Computed values

Crystal	Space group	observed	Theory	Result
Ca4Au3Bi	I4/mmm	-	r2SCAN+rVV10	density ρ 8.04 g/cc; energy above the convex hull of competing phases 58 meV per atom; cohesion energy 3.69 eV/atom; density of states at the Fermi energy 0.41 per eV per atom
HfNi2Si2	I4/mmm	-	DFT-r2SCAN	density ρ 8.77 g/cc; energy above the convex hull of competing phases -7 meV per atom; cohesion energy 5.78 eV/atom; density of states at the Fermi energy 0.47 per eV per atom
Hf3N	R-3c	-	r2SCAN+rVV10	density ρ 13.28 g/cc; energy above the convex hull of competing phases 22 meV per atom; cohesion energy 7.28 eV/atom; density of states at the Fermi energy 0.65 per eV per atom
CaPb2O2Br2	Pnma	-	optB86b-vdW	density ρ 6.17 g/cc; energy above the convex hull of competing phases 8 meV per atom
AgMg2InSe4	Pmn21	-	r2SCAN+rVV10	density ρ 4.54 g/cc; energy above the convex hull of competing phases 18 meV per atom; cohesion energy 3.50 eV/atom
Sr3IrZn3	C2/m	-	r2SCAN+rVV10	density ρ 5.83 g/cc; energy above the convex hull of competing phases 18 meV per atom; cohesion energy 2.90 eV/atom; density of states at the Fermi energy 0.57 per eV per atom
TiTeSe	P3m1	TiTeSe (CdI2 type, P-3m1): density 5.79 g/cm³ (X-ray diffraction)	r2SCAN+rVV10	density ρ 5.68 g/cc; energy above the convex hull of competing phases -8 meV per atom; cohesion energy 4.45 eV/atom; density of states at the Fermi energy 0.34 per eV per atom
K2C2	I41/acd	density 1.62 g/cm³ (X-ray)	r2SCAN+rVV10	density ρ 1.64 g/cc; energy above the convex hull of competing phases 171 meV per atom; cohesion energy 4.17 eV/atom